Computed values

Q: What does r²SCAN+rVV10 give for a shorted capacitor of tetragonal (P4mm) BaTiO3 (001) between Pt(001) electrodes (17 cation planes thick, ending in TiO2, fcc Pt strained to fit the film, abrupt single-domain model, with Sn in place of all the outermost cations at its top interface, polarized toward the top interface, reached by spontaneous reversal from the opposite polarity, at the interface that the polarization points toward) (remark: not checked against measurements)?
A: The out-of-plane separation Δz between the film's outermost cations and the electrode's terminating plane is 2.17 Å, the interface-plane rumpling on the electrode side is 0.00 Å, the net charge of the nearer electrode half by Bader partitioning, normalised to interface area is -1.29 e/nm², the ⟨q_Bader⟩ of the film's outermost O atoms is -1.22 e and the largest outward offset of the film's O from its terminal cation layer is -0.47 Å.

Task: estimate the r²SCAN+rVV10 result for a wurtzite Al0.67Sc0.33N(0001) thin-film capacitor with its top and bottom Pt(111) electrodes shorted together (8 cation planes thick, ordered alloy with zigzag chains of the rarer cation, fcc Pt strained to fit the film, abrupt single-domain model, with Mo in place of the metal of the electrode's first plane at its top interface, polarized away from the top interface, at the interface that the polarization points away from) (remark: not checked against measurements; an electrode reconstructed).
Answer: out-of-plane separation Δz between the film's outermost cations and the electrode's terminating plane 2.46 Å, interface-plane rumpling on the electrode side 0.07 Å, net charge of the nearer electrode half by Bader partitioning, normalised to interface area 4.11 e/nm², ⟨q_Bader⟩ of the film's outermost N atoms -2.00 e and largest outward offset of the film's N from its terminal cation layer 0.85 Å

Task: estimate the r²SCAN+rVV10 result for a zero-bias junction of w-Al0.67Sc0.33N(0001) with Ti-terminated TiN(111) on both sides (8 cation planes thick, ordered alloy with zigzag chains of the rarer cation, rock-salt TiN strained to fit the film, abrupt single-domain model, with 1/3 N removed and 1/3 O added for each outermost cation at its top interface, polarized away from the top interface, at the interface that the polarization points away from) (remark: not checked against measurements; the electrode is strained by up to 5.6%).
Answer: out-of-plane separation Δz between the film's outermost cations and the electrode's terminating plane 2.46 Å, interface-plane rumpling on the electrode side 0.03 Å, net charge of the nearer electrode half by Bader partitioning, normalised to interface area 4.40 e/nm², ⟨q_Bader⟩ of the film's outermost N atoms -2.21 e, ⟨q_Bader⟩ of the film's outermost O atoms -1.66 e and largest outward offset of the film's N from its terminal cation layer 0.77 Å

Q: What does r²SCAN+rVV10 give for tetragonal P4mm PbTiO3 (001) grown on a SrO-terminated SrRuO3(001) bottom electrode and capped with an Au(001) top electrode, in short circuit (17 cation planes thick, ending in TiO2, cubic perovskite SrRuO3 and fcc Au strained to fit the film, abrupt single-domain model, polarized away from the top interface, reached by spontaneous reversal from the opposite polarity, at the interface that the polarization points toward) (remark: not checked against measurements; the top electrode is strained by up to 5.7%; the film reconstructed here)?
A: The out-of-plane separation Δz between the film's outermost cations and the electrode's terminating plane is 1.94 Å, the interface-plane rumpling on the electrode side is 0.26 Å, the net charge of the nearer electrode half by Bader partitioning, normalised to interface area is -0.11 e/nm², the ⟨q_Bader⟩ of the film's outermost O atoms is -1.29 e and the largest outward offset of the film's O from its terminal cation layer is -0.18 Å.

Q: What does r²SCAN+rVV10 give for ferroelectric orthorhombic (Pca2_1) Hf0.5Zr0.5O2(111) sandwiched between short-circuited Ir(111) electrodes (6 cation planes thick, ordered alloy, fcc Ir strained to fit the film, abrupt single-domain model, polarization counted from cubic fluorite, with 1/2 O removed for each outermost cation at its top interface, polarized toward the top interface, at the interface that the polarization points away from) (remark: not checked against measurements)?
A: The out-of-plane separation Δz between the film's outermost cations and the electrode's terminating plane is 2.94 Å, the interface-plane rumpling on the electrode side is 0.14 Å, the net charge of the nearer electrode half by Bader partitioning, normalised to interface area is 0.66 e/nm², the ⟨q_Bader⟩ of the film's outermost O atoms is -1.22 e and the largest outward offset of the film's O from its terminal cation layer is 1.00 Å.